Calculated properties

| formula | symmetry | theory | remark | result |
|---|---|---|---|---|
| W(110) on In2O3(110) (bixbyite structure) | - | r2SCAN+rVV10 | this method failed a lab check: a work of adhesion's change between two substrates | work of separation (WoS) 2.49 J/m²; W_adh (upper limit 2 × metal surface energy) 2.49 J/m²; Young's contact angle 111 degrees |
| cubic BAs (110) covered by orthorhombic PdSe₂ (001) | - | r2SCAN+rVV10 with HSE06 band edges | - | valence band offset ΔE_v (positive if lower in BAs) 0.246 eV |
| tetragonal TlInTe₂ (211) covered by chalcopyrite CuAlTe₂ (110) | - | r2SCAN+rVV10 with HSE06 band edges | - | valence band offset ΔE_v (positive if lower in TlInTe₂) -0.253 eV; conduction band offset ΔE_c (positive if lower in TlInTe₂) 0.945 eV |
| cubic InP (111)A covered by InSe (0001) (P6̄m2), lattice match 2 | - | r2SCAN+rVV10 with HSE06 band edges | - | valence band offset ΔE_v (positive if lower in InP) -0.700 eV; conduction band offset ΔE_c (positive if lower in InP) -0.981 eV |
| fcc Cu (100) on PbFCl-type LaSF (001) | - | r2SCAN+rVV10 with HSE06 band edges | this method failed a lab check: a barrier's change between two metals on one substrate | φ_Bn -0.157 eV; φ_Bp 2.51 eV |
| 2D heterostructure YOBr/BiClTe | - | HSE06 with r2SCAN's spin-orbit shift | - | calculated energy gap of BiClTe 1.54 eV; calculated energy gap of YOBr 5.89 eV |
| fcc Al (111)/orthorhombic BiF₃ (100) | - | r2SCAN+rVV10 | - | shortest interfacial contact distance 1.72 Å; dipole potential step across the interface -0.857 eV |
| tetragonal Pd2 Si2 Sr1 | I4/mmm, #139 | DFT-r2SCAN | - | bulk modulus 100 GPa |